Simulation summary

threefold-coordinated Ge atom bonded to two Ge and one O, close to the GeO<sub>2</sub>/Ge(001) interface (0.9 Å into the Ge from interface 1, total charge -1, reaction: Ge-H → H in one of that atom's back bonds) was studied in r²SCAN (remark: one path at one site in one model; a carrier stays in the bands, so the reacting atoms have another charge; only H's modes are counted; not checked against measurements), where its ΔZPE of the forward barrier for H equals -0.052 eV, its forward-barrier shift from zero-point motion with deuterium equals -0.037 eV, its ZPE(transition state) − ZPE(final state) for hydrogen equals -0.019 eV, its change in reverse barrier height due to zero-point energy, D case equals -0.013 eV, its ΔE<sub>ZPE</sub> (reaction, H) equals -0.033 eV and its ΔZPE of reaction for D equals -0.023 eV.
Within r²SCAN, an O vacancy near the interface of HfO2/SiO2 on Si(110) (0.5 Å into the amorphous SiO2 from interface 1, the upper (110) face of Si against SiO2, total charge 0, reaction: Si-Si + HF → Si-F + H-Si) (remark: one path at one site in one model; only H's modes are counted; not checked against measurements) is found to have a ΔZPE of the forward barrier for H of -0.099 eV, a forward-barrier shift from zero-point motion with deuterium of -0.070 eV, a ZPE(transition state) − ZPE(final state) for hydrogen of -0.073 eV, a change in reverse barrier height due to zero-point energy, D case of -0.051 eV, a ΔE<sub>ZPE</sub> (reaction, H) of -0.026 eV and a ΔZPE of reaction for D of -0.019 eV.
an O vacancy near the interface of SiO2 on relaxed Si0.5Ge0.5(001) (0.1 Å into the Si0.5Ge0.5 from interface 1, total charge 0, reaction: Si-Si + H2 → Si-H + H-Si) was studied in r²SCAN (remark: one path at one site in one model; the reactants have a lower arrangement; only H's modes are counted; not checked against measurements), where its ΔZPE of the forward barrier for H equals -0.077 eV, its forward-barrier shift from zero-point motion with deuterium equals -0.054 eV, its ZPE(transition state) − ZPE(final state) for hydrogen equals -0.124 eV, its change in reverse barrier height due to zero-point energy, D case equals -0.087 eV, its ΔE<sub>ZPE</sub> (reaction, H) equals 0.047 eV and its ΔZPE of reaction for D equals 0.033 eV.